Q: What does DFT (PBEsol) give for L12 ZrPt3 (Pm-3m)?
A: The minimum optical phonon frequency ω_min at the Γ point (imaginary modes negative) is 117.1 1/cm.